According to HSE06, Ni on Si's site in Si2CN4 (space group Aea2) has a nearest-neighbour Ni–N distance, charge state +1 of 1.79 angstrom, a nickel displacement from the lattice site in the +1 charge state of 0.14 angstrom, a nearest-neighbour Ni–N distance, charge state 0 of 1.81 angstrom, a nickel displacement from the lattice site in the 0 charge state of 0.14 angstrom, a nearest-neighbour Ni–N distance, charge state -1 of 1.83 angstrom and a nickel displacement from the lattice site in the -1 charge state of 0.15 angstrom.